Calculated properties

fcc Rh Σ3(112)[1-10] symmetrical tilt grain boundary with F solute, solute replacing Rh at 3.6 Å from the GB plane, coverage of 1 atom per 0.71 nm²
functional: DFT (r2SCAN)
remark: this method missed its lab check
segregation energy relative to a substitutional site in bulk Rh (negative = favorable segregation): -0.28 eV